First-principles data

crystal & case & functional & remark & result \\
\hline
alpha-aluminum(III) oxide & calcium substituting for aluminum (CaAl), charge 0, spin 1/2, about C1 symmetry, nucleus: O with 3 Al at 1.86 to 1.96 Å, 1 O at 2.12 Å and 1 Ca at 2.15 Å, with the most spin & PBEsol on HSE06 geometries & - & isotropic ¹⁷O hyperfine constant A$_{iso}$ -43.8 MHz; anisotropic part b of the ¹⁷O hyperfine interaction (A∥ = a$_{iso}$ + 2b) -61.1 MHz; eQV_zz/h at the ¹⁷O nucleus -5.00 MHz; net spin within the atom's Voronoi cell 0.378 electrons \\
amorphous InGaZnO4 with 6.9 OH per nm² & adsorbed product of the step O-H* + O-W(NtBu)2(NMe2)* → (O)2W(NtBu)2* + HNMe2 (earlier: W(NtBu)2(NMe2)2 binds at O-H and loses NMe2 as HNMe2), coverage 0.86 per nm² & r2SCAN on r2SCAN+rVV10 geometries & one small patch, and a learned potential made the glass; the surface is metastable, as it has a lower form; the product may have lower forms & ΔE$_{vac}$ (adsorbate-covered minus adsorbate-free surface) -0.42 eV \\
ferroelectric Pca2_1 Hf$_{0.5}$Zr$_{0.5}$O$_{2}$(001) film sandwiched between Ru(0001) electrodes under short-circuit conditions & 8 cation planes thick, ordered alloy, hcp Ru strained to fit the film, abrupt single-domain model, polarization counted from cubic fluorite, polarized from bottom to top, with one O vacancy in the outermost layer at the top interface, one per 79 Å², neutral cell, planes counted from the interface that the polarization points away from & r2SCAN+rVV10 & not checked against measurements; the electrode is strained by up to 5.9% & layer-projected DOS at the Fermi energy, cation layer 1 0.060 per eV per cation; layer-projected DOS at the Fermi energy, cation layer 2 0.0033 per eV per cation; layer-projected DOS at the Fermi energy, cation layer 3 0.00021 per eV per cation; layer-projected DOS at the Fermi energy, cation layer 4 1.9e-05 per eV per cation; layer-projected DOS at the Fermi energy, cation layer 5 5.5e-05 per eV per cation; layer-projected DOS at the Fermi energy, cation layer 6 0.00063 per eV per cation \\
adsorbate-free Re(0001) & reaction H2O → OH* + H* (dissociative adsorption), 1.05 nm² cell & RPBE//r2SCAN+rVV10 & r2SCAN+rVV10 missed its lab check on barriers & activation barrier relative to the adsorbed state 0.79 eV; saddle-point energy relative to the separated reactants 0.62 eV; reverse activation barrier E$_{a}$(rev) 1.35 eV \\